Formula, Case, Method, r(Co–Cl) of the scissile bond [Å], Mayer bond order of the Co–Cl bond broken in the reaction, r(H–Si) of the scissile bond [Å], Mayer bond order of the H–Si bond broken in the reaction, d(Co–Si) for the bond formed by the reaction [Å], MBO(Co–Si) for the bond formed during the reaction
pre-reaction complex of the gas-phase silylation CoCl2 + SiH2Cl2 → Co(SiHCl2)Cl + HCl, S = 3/2, ωB97X-D3(BJ), 2.16, 0.92, 1.47, 0.95, 3.54, 0.00